Computed values

GaNi9Hf2 in P4/mmm by r²SCAN -> mean Bader charge (Hf) 1.59 e, mean Bader charge (Ni) -0.40 e, mean Bader charge (Ga) 0.44 e
Bi2Pt2Ba in I4/mmm by r²SCAN+rVV10 -> mean Bader charge (Ba) 1.30 e, mean Bader charge (Pt) -0.95 e, mean Bader charge (Bi) 0.30 e
Mo6WTa in P4/mmm by r²SCAN -> mean Bader charge (Ta) 0.60 e, mean Bader charge (W) -0.20 e, mean Bader charge (Mo) -0.07 e
LiPTeO5 in P-1 by r²SCAN -> mean Bader charge (Li) 0.92 e, mean Bader charge (P) 3.88 e, mean Bader charge (Te) 2.52 e, mean Bader charge (O) -1.46 e
RuN2 in Pnnm by r²SCAN -> mean Bader charge (Ru) 1.22 e, mean Bader charge (N) -0.61 e
CsCdTiCl6 in C2 by r²SCAN+U+rVV10 -> mean Bader charge (Cs) 0.90 e, mean Bader charge (Cd) 1.23 e, mean Bader charge (Ti) 1.94 e, mean Bader charge (Cl) -0.68 e
SrPtIn4 in Cmcm by r²SCAN -> mean Bader charge (Sr) 1.35 e, mean Bader charge (Pt) -1.47 e, mean Bader charge (In) 0.03 e
Pd3NiTi3As4 in Pm by r²SCAN -> mean Bader charge (Ti) 1.47 e, mean Bader charge (Ni) -0.12 e, mean Bader charge (Pd) -0.40 e, mean Bader charge (As) -0.77 e
NbNd2KO6 in C2/m by r²SCAN -> mean Bader charge (K) 0.84 e, mean Bader charge (Nd) 2.22 e, mean Bader charge (Nb) 2.72 e, mean Bader charge (O) -1.33 e
YLa3Na4Te8 in R-3m by r²SCAN+rVV10 -> mean Bader charge (Na) 0.86 e, mean Bader charge (La) 1.75 e, mean Bader charge (Y) 1.89 e, mean Bader charge (Te) -1.32 e
CeSrAs2 in P63/mmc by r²SCAN+rVV10 -> mean Bader charge (Sr) 1.42 e, mean Bader charge (Ce) 1.66 e, mean Bader charge (As) -1.54 e
Ga2S3 in P21/c by r²SCAN -> mean Bader charge (Ga) 1.32 e, mean Bader charge (S) -0.88 e